Simulation summary

DFT (PBEsol) run on (10-10)-oriented MoW2 surface in No. 164, d_slab = 15.4 Å finished: mean distance to the nearest neighbour = 2.635 Å, distance between the film's outermost nuclei = 13.76 Å, shortest distance between two atoms = 2.525 Å